Ti solute at the Σ5(310)[001] STGB in bcc W, solute coverage of one atom per 0.79 nm² by PBEsol (remark: the same calculation in r2SCAN missed its lab check) -> impurity segregation energy from substitutional solution in bulk tungsten, energetically most favourable site (negative if bound) 0.13 eV